Simulation summary

Within GGA-PBEsol, the band of the antisymmetric Mo-F stretch of F bonded to Mo (2 modes per cell) at the reacting site after the step N-MoF5* + N2H4 → N-MoF4(NHNH2)* + HF (earlier: MoF6 binds at N-H and loses F as HF; one surface proton had also moved) on β-Si3N4(0001) with 6.0 NH2 and 6.0 NH per nm² (1.5 nm² cell) (remark: not checked against measurements; the product may have lower forms; less sure, as it couples to atoms that were held; rough, from few k-points) is found to have an infrared intensity (per cell, summed over both in-plane directions) of 450 km/mol. Within GGA-PBEsol, the band of the bend of NH bonded to three Al (the highest in wavenumber of 4 such; one mode per cell) at the reacting site before the step N-H* + N-Hf(NH2)3* → (N)2Hf(NH2)2* + NH3 (earlier: HfCl4 binds at N-H and loses Cl as HCl, then NH3 replaces the grafted group's Cl with NH2, releasing HCl (three times)) on AlN(10-10) with all Al on-top sites singly occupied by NH2 and all N on-top sites by H (simulation cell of 0.9 nm²) (remark: not checked against measurements; another conformer than in r2SCAN+rVV10) is found to have an infrared intensity (per cell, field normal to the surface) of 0.1 km/mol. Within r2SCAN+rVV10, the band of the symmetric C-H stretch of CH3 bonded to N (one mode per cell) at the reacting site after the step (O)2Hf(NEtMe)2* + H2O → (O)2Hf(NEtMe)(OH)* + HNEtMe (earlier: Hf(NEtMe)4 binds at O-H and loses NEtMe as HNEtMe, then the grafted group loses NEtMe as HNEtMe to another O-H) on amorphous SiO2 with 4.1 OH/nm² (simulation cell of 1.5 nm²) (remark: not checked against measurements; one small patch, and a learned potential made the glass; the product may have lower forms) is found to have an infrared intensity (per cell, field normal to the surface) of 1.1 km/mol. Within GGA-PBEsol, the band of the bend of SiH bonded to three Mo (the lower in wavenumber of 2 such; one mode per cell) at the reacting site before the step Cl* + SiH3* → SiH3Cl (earlier: SiH3Cl dissociates at its bond to Cl) on pristine Mo(110) (simulation cell of 1.1 nm²) (remark: not checked against measurements) is found to have an infrared intensity (per cell, field normal to the surface) of 3.0 km/mol. The band of the bend of OH bonded to Ga and In (one mode per cell) at the reacting site before the step O-Si(SiCl3)Cl2* + H2O → O-Si(SiCl3)Cl(OH)* + HCl (earlier: Si2Cl6 binds at O-H and loses Cl as HCl; SiCl3 = trichlorosilyl) on amorphous InGaZnO4 with 6.9 OH/nm² (simulation cell of 1.2 nm²) was studied in rev-vdW-DF2 (remark: not checked against measurements; one small patch, and a learned potential made the glass), where its infrared intensity (per cell, field normal to the surface) equals 1.2 km/mol. The band of the symmetric Ni-Cl stretch of Cl bonded to three Ni (mixed with the motion of the slab's own bonds; one mode per cell) at the reacting site after the step MoO2Cl2 → MoO2Cl* + Cl* on bare Ni(111) (0.8 nm² cell) was studied in GGA-PBEsol (remark: not checked against measurements; the product may have lower forms), where its infrared intensity (per cell, field normal to the surface) equals 0.6 km/mol. The band of the symmetric C-H stretch of CH3 bonded to Si (3 modes per cell) at the reacting site after the step SiMe3Cl → SiMe3* + Cl* on pristine Si(100) in the p(2×2) asymmetric-dimer structure (simulation cell of 1.2 nm²) was studied in r2SCAN+rVV10 (remark: not checked against measurements; the product may have lower forms), where its infrared intensity (per cell, field normal to the surface) equals 2.2 km/mol. The band of the Si-O stretch of O bonded to three Hf and Si (mixed with the bend of OH bonded to two Hf; 2 modes per cell) at the reacting site after the step O-H* + Si2Cl6 → O-Si(SiCl3)Cl2* + HCl (SiCl3 = trichlorosilyl) on hydroxylated m-HfO2(-111) with 2.3 terminal and 2.3 bridging OH groups per nm² (simulation cell of 1.3 nm²) was studied in rev-vdW-DF2 (remark: not checked against measurements; the product may have lower forms), where its infrared intensity (per cell, field normal to the surface) equals 34 km/mol.